perovskite gadolinium chromite
functional: r²SCAN
calculated density: 7.67 g cm⁻³
E_hull (compound itself excluded from the hull): -76 meV atom⁻¹
energy of cohesion: 6.36 eV per atom
observed: density = 7.662 g/cm³ (perovskite, from unit-cell volume)

rhombohedral BTO
functional: r²SCAN
calculated density: 5.94 g cm⁻³
E_hull (compound itself excluded from the hull): -40 meV atom⁻¹
energy of cohesion: 6.44 eV per atom
observed: BaTiO3 (P4mm): density = 6.017 g/cm³

monoclinic Na₂BaSi₂O₆ (space group P2₁)
functional: r2SCAN+rVV10
calculated density: 3.67 g cm⁻³
E_hull (compound itself excluded from the hull): 4 meV atom⁻¹
energy of cohesion: 5.72 eV per atom

MnSb2O6 (space group P-31m)
functional: r2SCAN+rVV10
calculated density: 6.07 g cm⁻³
E_hull (compound itself excluded from the hull): 47 meV atom⁻¹
energy of cohesion: 4.62 eV per atom

La3Pd7Ge4 (space group C2/m)
functional: r²SCAN
calculated density: 8.97 g cm⁻³
E_hull (compound itself excluded from the hull): 34 meV atom⁻¹
energy of cohesion: 4.85 eV per atom
DOS at E_F: 0.48 per eV per atom

hexagonal CaAs (space group P6̄2m)
functional: r2SCAN+rVV10
calculated density: 3.67 g cm⁻³
E_hull (compound itself excluded from the hull): -35 meV atom⁻¹
energy of cohesion: 3.93 eV per atom

Dy2Au3Ga5 (space group Ibam)
functional: r²SCAN
calculated density: 10.93 g cm⁻³
E_hull (compound itself excluded from the hull): -5 meV atom⁻¹
DOS at E_F: 0.33 per eV per atom

orthorhombic ScAl₂B₆ (space group Pbam)
functional: r²SCAN
calculated density: 3.35 g cm⁻³
E_hull (compound itself excluded from the hull): 18 meV atom⁻¹
energy of cohesion: 5.73 eV per atom
DOS at E_F: 0.18 per eV per atom

monoclinic CaPt₃Si₂ (space group C2/m)
functional: r²SCAN
calculated density: 10.85 g cm⁻³
E_hull (compound itself excluded from the hull): 36 meV atom⁻¹
energy of cohesion: 5.70 eV per atom
DOS at E_F: 0.28 per eV per atom

hexagonal SrIn₂Bi₂ (space group P6₃/mmc)
functional: r²SCAN
calculated density: 6.74 g cm⁻³
E_hull (compound itself excluded from the hull): -20 meV atom⁻¹
energy of cohesion: 2.73 eV per atom
DOS at E_F: 0.03 per eV per atom

Chevrel-phase lead molybdenum sulfide
functional: r²SCAN
calculated density: 5.97 g cm⁻³
E_hull (compound itself excluded from the hull): -14 meV atom⁻¹
energy of cohesion: 4.79 eV per atom
DOS at E_F: 0.47 per eV per atom
observed: density = 6.18 g/cm³ (Chevrel)

cubic Zr₂TcCu (space group Fm3̄m)
functional: r²SCAN
calculated density: 8.14 g cm⁻³
E_hull (compound itself excluded from the hull): 33 meV atom⁻¹
energy of cohesion: 5.68 eV per atom
DOS at E_F: 0.75 per eV per atom

tetragonal VNi₄Zn₃ (space group P4/mmm)
functional: r²SCAN
calculated density: 8.64 g cm⁻³
E_hull (compound itself excluded from the hull): 11 meV atom⁻¹
energy of cohesion: 3.69 eV per atom
DOS at E_F: 0.52 per eV per atom

CuIn32As7P24 (space group Cmm2)
functional: r2SCAN+rVV10
calculated density: 5.00 g cm⁻³
E_hull (compound itself excluded from the hull): 43 meV atom⁻¹
energy of cohesion: 3.35 eV per atom

monoclinic TlSbCl₄ (space group P2₁/c)
functional: r2SCAN+rVV10
calculated density: 4.43 g cm⁻³
E_hull (compound itself excluded from the hull): 22 meV atom⁻¹
energy of cohesion: 2.84 eV per atom

orthorhombic BiSb₂Se₄ (space group Cmcm)
functional: r2SCAN+rVV10
calculated density: 6.68 g cm⁻³
E_hull (compound itself excluded from the hull): 106 meV atom⁻¹
energy of cohesion: 2.93 eV per atom
DOS at E_F: 0.45 per eV per atom